Simulation summary

monoclinic ordered AlP₀.₅As₀.₅ (space group Pm), -0.8% axial strain in the [010] direction | GFN1-xTB (tight binding) | energy difference ΔE with respect to the unstrained lattice 0.400 meV/atom | uniaxial stress σ (positive in tension) -0.755 GPa